First-principles data

At the r2SCAN level, 4H-SiC:S (P63mc, [S] = 1.3×10²¹ cm⁻³, 2.78% of Si sites) (periodic array of neutral dopants, site beside 4 C (hexagonal), at the undoped r2SCAN lattice, second-lowest competing form, site symmetry 3m) (remark: not checked against measurements) shows an energy relative to the preferred form with site symmetry m of 0.05 eV, a mean S nearest-neighbour bond length of 2.009 Å, a shortest bond length around S of 1.814 Å, a maximum nearest-neighbour distance of S of 2.594 Å and a shift of S away from its nominal lattice site of 0.60 Å.
According to r2SCAN, InAlP$_2$ (P-4m2) containing 1.4×10²¹ C atoms/cm³ in place of 12.5% of the Al atoms (ordered alloy, periodic array of neutral dopants, at the undoped r2SCAN lattice, a competing form, site symmetry -42m) (remark: not checked against measurements) has an energy relative to the preferred form with site symmetry m of 0.15 eV, a mean C nearest-neighbour bond length of 2.044 Å, a shift of C away from its nominal lattice site of 0.00 Å and a total spin moment per impurity of 0.87 Bohr magnetons.
According to r2SCAN, R3m-phase InGaZnO$_4$ doped on the Zn site at W/(W + Zn) = 25 at.% (3.1×10²¹ W atoms/cm³) (crystal with Ga and Zn in separate layers, periodic array of neutral dopants, at the undoped r2SCAN lattice, second-lowest competing form, site symmetry 3m) (remark: not checked against measurements) has an energy relative to the preferred form with site symmetry m of 0.22 eV, a mean W nearest-neighbour bond length of 2.027 Å, a shortest bond length around W of 1.971 Å, a maximum nearest-neighbour distance of W of 2.191 Å, a shift of W away from its nominal lattice site of 0.12 Å and a total spin moment per impurity of 2.43 Bohr magnetons.